Simulation summary

formula & symmetry & theory & bulk modulus [GPa] \\
\hline
monoclinic Ta5Cr2 & C2/m, #12 & r²SCAN & 215 \\
monoclinic Fe13Co2 & C2/m, #12 & PET-OMat-S (machine-learned potential) & 147 \\
hexagonal ZrScZn4 & P63mc, #186 & PBEsol & 105 \\
monoclinic SrCuNiP2 & C2, #5 & PET-OMat-S (machine-learned potential) & 88 \\
trigonal ordered MgS0.5Se0.25Te0.25 & P3m1, #156 & PBEsol & 48 \\
orthorhombic Zr3Ir2PdGaAl2 & Amm2, #38 & PET-MAD-S 1.6 (machine-learned potential) & 149 \\
rhombohedral CsLaOTe & R3m, #160 & PBEsol & 39 \\
monoclinic CaMgAg2Au3 & C2, #5 & MACE-MPA-0 (machine-learned potential) & 74 \\
cubic Pd7Cd & Fm-3m, #225 & GFN1-xTB (tight binding) & 123 \\
orthorhombic Pb2HgSSe2 & Cmc21, #36 & LDA & 46 \\
LaYSbBi & R3m & r²SCAN & 57 \\
Pb3Ge2O7 & R-3c & PBEsol & 23 \\